compound; space group; system; theory; remark; result
stibnite (antimony(III) sulfide); -; substitutional Ge on the S site, on the 4c site with 3 Sb neighbours at a mean 2.75 Å; r²SCAN+rVV10; -; "nearest-neighbour distance dNN of Ge (neighbour: S), charge +4 2.36 Å; Δr(Ge) from the lattice site, q = +4 1.75 Å; nearest-neighbour distance dNN of Ge (neighbour: S), charge +2 2.29 Å; Δr(Ge) from the lattice site, q = +2 1.91 Å; nearest-neighbour distance dNN of Ge (neighbour: S), charge 0 2.42 Å; Δr(Ge) from the lattice site, q = 0 0.64 Å"
a-In–Ga–Zn–O with cation ratio In:Ga:Zn = 3:1:1; -; "O atom (bonded to 3 In and 1 Zn; 3.06 Å from the defect) at an O vacancy holding two H (charge +2; as one H on metal and a hydroxyl; the missing O was bonded to 3 In and 1 Zn; nearest metals In at 2.1 Å, In at 2.2 Å, Zn at 2.7 Å, In at 2.7 Å and Zn at 2.9 Å)"; r2SCAN; "not checked against measurements; a learned potential made the glass; without the cell's charged background, about 0.2 eV higher per unit of positive charge; with the core hole its sign may differ"; "initial-state O 1s core-level shift (CLS) from the mean O binding energy in the defect-free film 0.10 eV; ΔEB(O 1s, initial state) with respect to the same site in the defect-free cell -0.06 eV"
AlN(0001), with three F for every four top Al atoms; -; Cl atom (bonded to Al, and to Al of the surface) of intact adsorbed AlMe2Cl, coverage 1.00 per nm²; HSE06 ΔSCF on r²SCAN+rVV10 geometries; "not checked against measurements; the slab has an unscreened polarization field; at best metastable, as a reacted form is lower; a bond of the surface opens"; Cl 2p3/2 CLS relative to Cl bonded to Al in gas-phase dimethylaluminium chloride 0.91 eV
amorphous SrTiO3; -; reaction Sr-O + NH3 → Sr-NH2 + H-O of one molecule with one Sr-O bond, at one 2.79 Å bond picked as typical, with the attacked Sr bonded to 8 O, and the leaving O to 3 Ti and 2 Sr at angles of 75°, 83°, 88° and 161° to the bond, with the molecule beside it, before it reacts; r²SCAN+rVV10; "a learned potential made the glass; other bonds change too"; "internuclear distance r between the attacked strontium and the leaving oxygen 2.84 Å; distance between the attacked Sr and the N of the molecule 3.19 Å; distance of the transferred hydrogen atom from the molecule's nitrogen atom 1.03 Å; r(leaving O···transferred H) 2.21 Å"
gaseous GaH2Me; -; name: dihydrido(methyl)gallium; binary-encounter-Bethe (BEB) theory on G0W0 levels//ωB97X-D3(BJ); not checked against measurements; "electron-impact total ionization cross section (TICS) at 100 eV 7.10 Å²; electron-impact total ionization cross section (TICS) at 200 eV 5.73 Å²; electron-impact total ionization cross section (TICS) at 500 eV 3.55 Å²; electron-impact total ionization cross section (TICS) at 1000 eV 2.25 Å²"
Sn-doped InAlP2 (P-4m2, 1.4×10²¹ cm⁻³, 12.5% of In sites substituted); -; ordered alloy, periodic array of neutral dopants, at the undoped r2SCAN lattice, no spin-orbit coupling; HSE06 on r²SCAN geometries; "not checked against measurements; the sampled k-points may miss some valleys"; Fermi level position above the CBM (pristine host, same electron density, compensating jellium) 0.437 eV
hydroxylated α-Al2O3(0001), with 15.3 bridging OH per nm²; -; "Ru atom (in a molecule with no bond to the surface; bonded to 10 C) of intact adsorbed (benzene)(1,3-cyclohexadiene)ruthenium, coverage 0.73 per nm²"; r²SCAN ΔSCF on r²SCAN+rVV10 geometries; "its lab check passed, but had no case like this; its calibration, in a metal, may not carry over; less sure for a transition metal in a compound"; Ru 3d5/2 BE (vs. E_vac of the adsorbate-free surface, one-point calibration to experiment) 284.43 eV
Ru(0001), with a full layer of H in fcc hollows; -; "C atom (in C8H22N2Si; bonded to 3 H and C; C-C 1.53 Å) of reacted SiH2(NHtBu)2 (turned into C8H23N2Si (with H from the slab, on Ru)), coverage 0.63 per nm²"; r²SCAN on r²SCAN+rVV10 geometries; other products may be lower; ground-state Bader charge of C 0.00 e
product adduct in the gas-phase ligand-exchange reaction of WO(CH3)3Cl with Al(CH3)3 to give WO(CH3)4 and Al(CH3)2Cl; -; singlet; ωB97X-D3(BJ) (ωB97X-V for some structures); -; ΔS with respect to the free reactants at 298 K and 1 bar -199.2 J/(mol K)
clean C54-TiSi2(001); -; intact adsorbed CF, coverage 0.64 per nm²; r²SCAN on r²SCAN+rVV10 geometries; "the thin slab distorts; the surface is metastable, as it has a lower form; at best metastable, as a reacted form is lower"; work function after adsorption 3.97 eV
wurtzite gallium(III) nitride; -; substitutional Cd on the Ga site, charge 0, spin 1/2, about Cs symmetry, nucleus: Ga with 4 N at 1.92 to 1.96 Å, 5.17 Å from the atom with the most spin, mean of 2 alike; DD-PBE0 on HSE06 geometries; -; "⁶⁹Ga quadrupole coupling constant -6.96 MHz; Voronoi spin population of the atom 0.003 electrons"
amorphous HfO2 on an amorphous In2O3 substrate; -; "added N atom (bonded to 1 In at 2.07 Å and 3 Hf at 2.12 to 2.23 Å; 1.6 Å into the amorphous HfO2 from the interface) at an O vacancy with 2 N in place of 2 O beside it (charge +6; 1.3 Å into the amorphous In2O3 from the interface) in a stack"; PBEsol ΔSCF on HSE06 geometries; "atoms' shifts narrowly missed their lab check; one small model of the interface; includes a wider rearrangement of the stack; an unsure alignment; atoms move off their sites"; N 1s core-electron binding energy (CEBE) relative to Ev of amorphous In2O3, after one-point calibration to experiment 395.09 eV
clean Cu2O(111) surface; -; "surface Cu atom (bonded to H and O; 0.8 Å below the adsorbate-free surface's top heavy atom) beside reacted SiH3(NiPr2) (split into C6H16NSi (on Cu and O) and H (on Cu)), coverage 0.81 per nm²"; PBEsol ΔSCF on r²SCAN+rVV10 geometries; "its lab check passed, but had no case like this; another termination may be more stable; the surface is metastable, as it has a lower form; includes a rearrangement of the slab; its calibration, in a metal, may not carry over; other products may be lower; less sure for a transition metal in a compound"; Cu 2p3/2 BE (vs. E_vac of the adsorbate-free surface, one-point calibration to experiment) 937.89 eV
monoclinic hafnium dioxide; P21/c, monoclinic; Li at an interstitial site paired with substitutional Ti on the Hf site, in its lowest form at each charge; HSE06; "the supercell may bias an open shell's anisotropy; not checked against measurements"; "lowest principal value of the elastic dipole tensor for q = -1, EF = E_VBM (positive = expansive) -1.7 eV; middle eigenvalue of the elastic dipole tensor, charge state -1, EF at the valence band maximum (positive for lattice expansion) 1.2 eV; largest elastic dipole eigenvalue at charge -1, Fermi energy at the valence-band maximum (positive if the lattice expands) 9.9 eV"
Ta(CH3)3Cl2(ads) → Ta(CH2)(CH3)2Cl2(ads) + H(ads) on TaSi2(10-12) (Si termination, Ta precoverage 17.7 nm⁻²); -; 1.53 nm² cell; harmonic transition-state theory on optB88-vdW//rev-vdW-DF2; "the same calculation in rev-vdW-DF2 missed its lab check on clean surfaces' barriers; the surface itself rearranges; it may split as it lands; the layer has a lower arrangement that the search missed; may be too fast, as any rise to the separated fragments isn't counted"; "log10(kf/s⁻¹) at 200 °C 10.0; log10(kf/s⁻¹) at 300 °C 10.8; log10(kf/s⁻¹) at 400 °C 11.4"
TS2 of aqueous Si-N scission by HF2⁻ (silicon nitride modeled as the cluster Si(OH)3-NH2); -; "2 further explicit waters, etchant at 1 mol/L, associative path; at this point: Si-N breaks"; ωB97M-V/SMD//B3LYP-D4; -; "WBI of the Si–N bond to the leaving group 0.14; charge of the central Si in Knizia's intrinsic atomic orbital scheme 1.95 e; IAO charge on the leaving N -0.85 e"
the aqueous cleavage of the Y-O bond of YCl2(H2O)-OY(OH)2(H2O) (a cluster model of Y2O3) by HF; -; 3 further explicit waters, etchant at 1 mol/L, an alternative to the lowest path found, a path on which the metal first binds the new group; ωB97M-V/SMD//B3LYP-D4; "this method missed its lab check; the metal has fewer neighbors than in many solids, so may react far more easily than its film; the metal may hold too few waters; ωB97M-V's barriers on metals are below measured ones; forms with a further bridge, which can be much lower, were left out"; overall free-energy barrier ΔG‡ (25 °C, largest climb from the reactants or any earlier minimum) 65.9 kJ mol⁻¹
interstitial Ag in amorphous Al2O3; -; Fermi level at mid-gap; r2SCAN; "not checked against measurements; a learned potential made the glass"; equilibrium charge state 1 e
C_i near the SiO2/Si(001) interface in model 2; -; 1.3 Å into the Si from interface 1, bonded to 3 Si at charge +1, bonded to 3 Si at charge -2; HISS; "one site in one model; one charge is only metastable; the same calculation in HSE06 missed its lab check"; (0/-1) charge transition level above the Si VBM 1.78 eV
InGaZnO4 in the amorphous phase; -; "In atom (neighbours O at 2.09, 2.11, 2.12, 2.25 and 2.28 Å; nearest metal Zn at 3.06 Å; 4.1 Å from the defect) at an O vacancy holding one H (charge 0; as H on metal; the missing O was bonded to 1 In, 1 Ga and 2 Zn; nearest metals Ga at 2.0 Å, Zn at 2.2 Å, In at 2.3 Å, Zn at 2.4 Å and In at 3.5 Å)"; HSE06 on r²SCAN geometries; "not checked against measurements; a learned potential made the glass; it may ionize in a larger cell; this method's Ga and In couplings were 30 to 70% too small in two measured radicals; the isotropic part lacks core polarization; this form is never the stable one in HSE06"; "isotropic hyperfine constant A_iso of ¹¹⁵In 190 MHz; ¹¹⁵In HFCC (smallest-magnitude principal component) 185 MHz; intermediate-magnitude principal value of the ¹¹⁵In hyperfine tensor 186 MHz; principal value of A(¹¹⁵In) with the largest magnitude 198 MHz"
an O vacancy with added N near the interface of amorphous HfO2 on amorphous In3GaZn2O8; -; 0.0 Å into the amorphous HfO2 from interface 2; r2SCAN; "one site in one model; one charge is only metastable; the glass itself may hold the carrier; a nearby site is lower; a lower state of another sort isn't counted; includes a wider rearrangement of the stack; the same calculation in HSE06 missed its lab check"; ε(+5/+4) − E_VBM, a-In3GaZn2O8 -0.14 eV
adsorbate-free hexagonal La2O3(0001); -; "O atom (bonded to C, and to La of the surface; accepting an H bond from O) of intact adsorbed hexafluoroacetylacetone (enol), coverage 0.83 per nm²"; r²SCAN on r²SCAN+rVV10 geometries; a little less sure, as it converged slowly; "Bader atomic charge q(O) in the core-hole final state, hole charge counted -0.73 e; ΔN_Bader of the adsorbate (core-hole state minus ground state, overestimates charge transfer) 0.21"
Ta(110)-supported Re4 cluster; -; lowest form found, unreacted with the surface; PBEsol; the same calculation in r2SCAN+rVV10 missed its lab check; "−E_form per atom of the adsorbed cluster, relative to isolated adatoms (positive = stable) 0.25 eV; binding energy of one atom to the rest of the adsorbed cluster, relative to an isolated adatom (positive if bound) 0.55 eV; E/atom above the bulk metal 0.93 eV; binding energy per atom relative to free atoms (positive = bound) 7.86 eV; E_2 + E_2 − EN (adsorbed clusters, N the total number of atoms) 1.00 eV"
clean β-Si3N4(0001) slab; -; intact adsorbed N2H4, coverage 0.67 per nm²; r²SCAN on r²SCAN+rVV10 geometries; the surface is metastable, as it has a lower form; vacuum level with the adsorbate relative to that of the adsorbate-free surface -0.46 eV
GaAs(110) clean surface; -; reaction TiCl4 → TiCl3* + Cl* (dissociative adsorption), 1.35 nm² cell; HSE06-D3(BJ)//r²SCAN+rVV10; r2SCAN+rVV10 missed its lab check on barriers; "activation energy with respect to the adsorbed reactant 0.13 eV; relative energy of the transition state (zero = separated reactants) -1.12 eV; reverse barrier 0.30 eV; energetic span of the reaction path (largest rise from any state to a later one) 0.13 eV"
Si2CN4 (silicon carbodiimide nitride); Aea2, orthorhombic; substitutional La on the C site; r2SCAN; -; "Bader charge on La for defect charge state q = +3 1.98 e; Bader charge on La for defect charge state q = +2 2.01 e; Bader charge on La for defect charge state q = +1 1.96 e; Bader charge on La for defect charge state q = -1 1.93 e; Bader charge on La for defect charge state q = -2 1.96 e"
perovskite-type BaTiO3 in which calcium replaces 1 of the barium atoms and zirconium replaces 1 of the titanium atoms in 8 formula units; -; one quasi-random cell, stress-free, space group R3m, pseudocubic axes a ≤ b ≤ c, single domain at 0 K and fixed strain; PBEsol; "the same calculation in r2SCAN+rVV10 missed its lab check; the cell is polar, so this may be a frozen ferroelectric's response"; "lowest principal static dielectric constant 32.2; intermediate principal static dielectric constant 71.5; maximum principal static relative permittivity 71.5"
amorphous In-Ga-O with In:Ga = 1:5; -; "O atom (bonded to 3 Ga; 3.74 Å from the defect) at interstitial H (charge -1; as a hydroxyl; nearest metals Ga at 2.6 Å, Ga at 2.6 Å, Ga at 2.8 Å, Ga at 2.8 Å and In at 3.0 Å)"; r2SCAN; "not checked against measurements; a learned potential made the glass; the structure isn't a minimum in HSE06; metals trap two of the electrons, and in HSE06 such forms are almost never as stable as charge +1; includes a lasting rearrangement of the glass; without the cell's charged background, about 0.2 eV higher per unit of positive charge; with the core hole its sign may differ"; "initial-state O 1s core-level shift (CLS) from the mean O binding energy in the defect-free film 0.59 eV; ΔEB(O 1s, initial state) with respect to the same site in the defect-free cell -0.19 eV"
gas-phase conversion of SiF3NH2 to SiF2(NH2)2 via protonolysis by NH3 with release of HF; -; -; transition-state theory with Eckart tunneling on PBE0-D3(BJ)//ωB97X-D3(BJ); the same calculation in ωB97M-V missed its lab check on rates; "log10(k∞/cm³ molecule⁻¹ s⁻¹) at 100 °C -25.4; log10(k∞/cm³ molecule⁻¹ s⁻¹) at 200 °C -23.0; log10(k∞/cm³ molecule⁻¹ s⁻¹) at 300 °C -21.4; log10(k∞/cm³ molecule⁻¹ s⁻¹) at 400 °C -20.3"
Ga_Ta defect at a depth of 3.3 Å in N-terminated ε-TaN(10-11); -; -; RPBE on rescaled rev-vdW-DF2 geometries; the same calculation in rev-vdW-DF2 missed its lab check on pure metals; ΔE_sub (Ga from GaH3(g) − 3/2 H2(g), Ta to Ta(s)) 2.14 eV
amorphous In-Ga-Zn oxide (In:Ga:Zn = 5:1:6); -; "O atom (bonded to 1 In and 3 Zn; 3.08 Å from the defect) at an O vacancy (charge +2; the missing O was bonded to 2 In and 2 Zn; nearest metals Zn at 2.1 Å, In at 2.2 Å, In at 2.3 Å, Zn at 2.4 Å and Zn at 3.2 Å)"; LAK on r²SCAN geometries; "such values missed their lab check; a learned potential made the glass; the sign means little, as η is near 1"; NQCC C_Q for ¹⁷O -1.59 MHz
beta-gallia; -; vacant Ga site paired with substitutional Zr on the Ga site, on the Ga site with 4 O neighbours at a mean 1.84 Å and the Ga site with 4 O neighbours at a mean 1.84 Å, net spin 2 μB at charge +2 and 1 μB at charge +1; HSE06 + one-dimensional multiphonon theory; "the same atoms are lower as another defect; one charge is never the lowest (negative U); the pair isn't bound at some charges; the carrier changes its orbital on the way; one vibration describes it poorly; from an extrapolated curve; other routes probably dominate; such values missed their lab check badly, and real capture can be far faster"; "direct non-radiative multiphonon capture cross-section for electrons at 300 K, defect initially in charge state +2 6e-17 cm²; direct non-radiative multiphonon capture cross-section for electrons at 150 K, defect initially in charge state +2 6.2e-17 cm²; direct non-radiative multiphonon capture cross-section for electrons at 450 K, defect initially in charge state +2 5.5e-17 cm²; direct multiphonon rate coefficient for electron capture at T = 300 K into the defect with initial charge q = +2 1.4e-09 cm³/s; Eσ for electron capture near 300 K, initial charge state q = +2 0.00 eV"